DFT results

According to HSE06 ΔSCF on r²SCAN+rVV10 geometries, a C atom (in C4H12N2P; bonded to 3 H and N; one of 4 alike) of the adsorbed product of the step O-H* + P(NMe2)3 → O-P(NMe2)2* + HNMe2 on α-cristobalite SiO2(101) slab with single (Q3) silanols at a coverage of 4.9 nm⁻² (coverage = 0.61/nm2) (remark: its lab check passed, but had no case like this; the product may have lower forms) has a core-level C 1s binding energy (from the vacuum level of the adsorbate-free surface, calibrated to one measured line) of 291.55 eV.